## Al₂CuAg₃, (110) surface slab, film thickness ~9 Å, plane indexed on the ordered lattice, Au replacing the outermost Ag atoms
DFT (PBEsol) results
average nearest-neighbor distance: 2.584 Å
thickness t measured between outermost atomic centres: 6.792 Å
distance from a substituted site to the nearest host atom in the film: 2.553 Å